Computed values

At the detailed balance with unit sticking on rev-vdW-DF2 level, O2* on Al-terminated Ni2Al3(10-11) (remark: this method missed its lab check on binding energies; some starts fell apart, so it may be short-lived) shows a log10 of the desorption rate constant in s⁻¹ (200 °C) of -25.1, a log10 of the desorption rate constant in s⁻¹ (300 °C) of -17.8 and a log10 of the desorption rate constant in s⁻¹ (400 °C) of -12.8.

At the detailed balance with unit sticking on optB88-vdW//rev-vdW-DF2 level, C2H4 on the Al-terminated (110) surface of D0₂₃ ZrAl3 (remark: the same calculation in rev-vdW-DF2 missed its lab check on binding energies) shows a log10 of the desorption rate constant in s⁻¹ (200 °C) of 5.6, a log10 of the desorption rate constant in s⁻¹ (300 °C) of 7.5 and a log10 of the desorption rate constant in s⁻¹ (400 °C) of 8.8.